DFT results

1. cubic BaCaCoWO₆ (F-43m, No. 216): PET-OMat-S (machine-learned potential) (remark: doubtful: the cell and its end members may not have kept one structure) excess enthalpy over a mechanical mixture of Fm-3m Ba₂CoWO₆ and Fm-3m Ca₂CoWO₆ 18.61 meV/atom